With PBEsol at r²SCAN's lattice, we obtain for Zr on Si's site next to interstitial O in α-quartz SiO2 in P3221 (charge -2, C1 symmetry) (remark: further local modes may be missing) an oxygen–silicon bond distance in the defect center of 1.699 Å.